First-principles data

compound, functional, heat of formation [eV/atom], observed
orthorhombic GeSe, vdW-DF3-opt2, -0.25, "formation enthalpy -50.3 kJ/mol, or -0.26066 eV/atom (298.15 K)"